HSE06 + SOC run on CdSeO4 in Pmn21, holes finished: Seebeck coefficient at 900 K (doping 1e+18 per cm³) = 899 μV/K, Seebeck coefficient at 900 K (doping 1e+19 per cm³) = 701 μV/K, Seebeck coefficient at 900 K (doping 1e+20 per cm³) = 502 μV/K, Seebeck coefficient at 900 K (doping 1e+21 per cm³) = 304 μV/K
r²SCAN + SOC run on CuMg2InS4 in I-42m, holes finished: Seebeck coefficient at 900 K (doping 1e+18 per cm³) = 841 μV/K, Seebeck coefficient at 900 K (doping 1e+19 per cm³) = 650 μV/K, Seebeck coefficient at 900 K (doping 1e+20 per cm³) = 452 μV/K, Seebeck coefficient at 900 K (doping 1e+21 per cm³) = 254 μV/K
HSE06 + SOC run on La3AlO6 in Cmc21, holes finished: Seebeck coefficient at 900 K (doping 1e+18 per cm³) = 798 μV/K, Seebeck coefficient at 900 K (doping 1e+19 per cm³) = 599 μV/K, Seebeck coefficient at 900 K (doping 1e+20 per cm³) = 402 μV/K, Seebeck coefficient at 900 K (doping 1e+21 per cm³) = 209 μV/K
r²SCAN + SOC run on chalcostibite CuSbS2 in Pnma, electrons (remark: The undoped crystal's own electrons and holes change the coefficient by 10 μV/K or more up to 10¹⁸ per cm³ at 900 K, and the second set's often at heavier doping and lower temperature too. Those values hang on the gap, and on giving electrons and holes the same relaxation time. r2SCAN usually makes a gap too narrow. HSE06 gives these bands a gap of 1.60 eV) finished: Seebeck coefficient at 900 K (doping 1e+18 per cm³) = -508 μV/K, Seebeck coefficient at 900 K (doping 1e+19 per cm³) = -545 μV/K, Seebeck coefficient at 900 K (doping 1e+20 per cm³) = -355 μV/K, Seebeck coefficient at 900 K (doping 1e+21 per cm³) = -160 μV/K
r²SCAN + SOC run on elpasolite Rb₂NaYF₆, free carriers (electrons) finished: Seebeck coefficient at 900 K (doping 1e+18 per cm³) = -550 μV/K, Seebeck coefficient at 900 K (doping 1e+19 per cm³) = -353 μV/K, Seebeck coefficient at 900 K (doping 1e+20 per cm³) = -168 μV/K
r²SCAN + SOC run on tetragonal ZnGa₂SiAs₄ in No. 121, free carriers (electrons) finished: Seebeck coefficient at 900 K (doping 1e+18 per cm³) = -546 μV/K, Seebeck coefficient at 900 K (doping 1e+19 per cm³) = -354 μV/K, Seebeck coefficient at 900 K (doping 1e+20 per cm³) = -197 μV/K, Seebeck coefficient at 900 K (doping 1e+21 per cm³) = -111 μV/K
r²SCAN + SOC run on buetschliite (K₂Ca(CO₃)₂), hole carriers finished: Seebeck coefficient at 900 K (doping 1e+18 per cm³) = 783 μV/K, Seebeck coefficient at 900 K (doping 1e+19 per cm³) = 585 μV/K, Seebeck coefficient at 900 K (doping 1e+20 per cm³) = 387 μV/K, Seebeck coefficient at 900 K (doping 1e+21 per cm³) = 196 μV/K
r²SCAN + SOC run on monoclinic K₂TiS₃ in No. 15, hole carriers finished: Seebeck coefficient at 900 K (doping 1e+18 per cm³) = 720 μV/K, Seebeck coefficient at 900 K (doping 1e+19 per cm³) = 526 μV/K, Seebeck coefficient at 900 K (doping 1e+20 per cm³) = 329 μV/K, Seebeck coefficient at 900 K (doping 1e+21 per cm³) = 143 μV/K